Computed values

Compound & System & Functional & Remark & Thermochemical threshold energy at 0 K [eV] \\
\hline
I⁻ + SiFBr$_2$⁺ ion-pair channel of gas-phase SiFBr$_2$I under electron impact & - & CCSD(T)//ωB97X-D3(BJ) & not checked against measurements & 8.02 \\
gas-phase dissociative electron attachment e⁻ + GaMeBr2 → GaBr2 + CH3⁻ & - & B2GP-PLYP-D3(BJ)//ωB97X-D3(BJ) & not checked against measurements & 3.11 \\
the gas-phase dissociative electron attachment e⁻ + CHF2Cl → CHFCl⁻ + F & - & PBE0-D3(BJ)//ωB97X-D3(BJ) & not checked against measurements & 3.99 \\
gas-phase dissociative electron attachment e⁻ + Hf(MeCp)Me(OMe) → Hf(MeCp)(OMe) + CH3⁻ & - & PBE0-D3(BJ)//ωB97X-D3(BJ) & not checked against measurements & 3.18 \\
gas-phase dissociative ionization e⁻ + InMe2(vinyl) → InMe2⁺ + C2H3 + 2 e⁻ & - & ωB97M-V//ωB97X-D3(BJ) & not checked against measurements & 8.91 \\
CF$_2$CH$_2$OH + F⁺ + 2e⁻ channel in the electron ionization of gas-phase CF$_3$CH$_2$OH & parent molecule: 2,2,2-trifluoroethanol & CCSD(T)//ωB97X-D3(BJ) & - & 22.76 \\
gas-phase electron-impact dissociative ionization TiCl$_2$(NH$_2$)$_2$ + e⁻ → NH$_2$⁺ + TiCl$_2$(NH$_2$) + 2e⁻ & - & r2SCAN-D4//ωB97X-D3(BJ) & not checked against measurements & 14.60 \\
gas-phase ion-pair formation e⁻ + Y(EtCp) → Y⁺ + EtCp⁻ + e⁻ & - & r2SCAN-D4//ωB97X-D3(BJ) & not checked against measurements; a ground state's spin is unsure & 8.21 \\
gas-phase dissociative electron attachment e⁻ + SiMe3(Me-amd) → SiMe3 + Me-amd⁻ & Me-amd: N,N'-dimethylacetamidinato & ωB97M-V//ωB97X-D3(BJ) & not checked against measurements & 2.51 \\
electron-induced fragmentation of gas-phase VO into O⁺, a neutral vanadium atom and 2 outgoing electrons & - & CCSD(T)//ωB97X-D3(BJ) & not checked against measurements; some of this molecule's thresholds have a large triples correction; a ground state's spin is unsure & 20.00 \\
gas-phase dissociative electron attachment e⁻ + 1-C4H8 → C2H5 + C2H3⁻ & parent molecule: 1-butene & PBE0-D3(BJ)//ωB97X-D3(BJ) & not checked against measurements & 3.60 \\
gas-phase dissociative ionization e⁻ + CoCp(CO)(PH3) → CoCp(CO)⁺ + PH3 + 2 e⁻ & - & B2GP-PLYP-D3(BJ)//ωB97X-D3(BJ) & not checked against measurements; the double hybrid and the other functionals disagree; a ground state's spin is unsure & 9.82 \\
gas-phase dissociative ionization e⁻ + 1-C4F8 → C2F5⁺ + C2F3 + 2 e⁻ & parent molecule: octafluoro-1-butene & ωB97M-V//ωB97X-D3(BJ) & - & 13.77 \\
Co(CO)$_2$ + Cl⁺ + 2e⁻ channel in the electron ionization of gas-phase CoCl(CO)$_2$ & - & PBE0-D3(BJ)//ωB97X-D3(BJ) & not checked against measurements; the double hybrid and the other functionals disagree & 16.89 \\
formation of the C$_2$H$_2$⁺/F⁻ ion pair in electron collisions with free CHF=CH molecules & parent molecule: 2-fluorovinyl radical & ωB97M-V//ωB97X-D3(BJ) & not checked against measurements & 9.80 \\
gas-phase dissociative ionization e⁻ + LaCp3 → LaCp2⁺ + Cp + 2 e⁻ & - & PBE0-D3(BJ)//ωB97X-D3(BJ) & not checked against measurements & 8.70 \\
gas-phase dissociative attachment (e + SbO$_2$(OH) → OH + SbO$_2$⁻) & - & CCSD(T)//ωB97X-D3(BJ) & not checked against measurements & -0.61 \\
the gas-phase dissociative ionization e⁻ + SiEt3 → SiEt2 + C2H5⁺ + 2 e⁻ & - & r2SCAN-D4//ωB97X-D3(BJ) & not checked against measurements & 10.87 \\
gas-phase dissociative electron attachment e⁻ + CuCp(CO) → Cu(CO)⁻ (as loosely held pieces) + Cp & - & B2GP-PLYP-D3(BJ)//ωB97X-D3(BJ) & not checked against measurements; a ground state's spin is unsure & 3.43 \\
the gas-phase dissociative ionization e⁻ + Co(CO)(NO)(SMe2) → Co(CO)(SMe2)⁺ + NO + 2 e⁻ & - & B2GP-PLYP-D3(BJ)//ωB97X-D3(BJ) & not checked against measurements & 7.40 \\
gas-phase dissociative attachment (e + CF$_3$CF$_2$CHF$_2$ → CF$_3$ + CHF$_2$CF$_2$⁻) & parent molecule: 1,1,1,2,2,3,3-heptafluoropropane & ωB97M-V//ωB97X-D3(BJ) & not checked against measurements & 2.39 \\
the gas-phase dissociative electron attachment e⁻ + MeSH → CH2SH⁻ + H & parent molecule: methanethiol & CCSD(T)//ωB97X-D3(BJ) & not checked against measurements & 3.47 \\
the gas-phase dissociative electron attachment e⁻ + SnMe3(dmae) → SnMe2(dmae)⁻ (rearranged) + CH3 & dmae: 2-dimethylaminoethoxo & PBE0-D3(BJ)//ωB97X-D3(BJ) & not checked against measurements & 1.02 \\
gas-phase dissociative ionization e⁻ + GaMe(OAc) → Ga(OAc) + CH3⁺ + 2 e⁻ & - & r2SCAN-D4//ωB97X-D3(BJ) & not checked against measurements & 11.25 \\